formula	case	method	remark	net Hirshfeld spin moment on the cluster [μB]
Co_2 on unpassivated Ge(100) p(2×2) (buckled-dimer reconstruction)	lowest energy found, reactions with the surface allowed	r2SCAN+rVV10	an atom lies within the surface; it reacts with the surface, and a lower structure may well be missing	0.2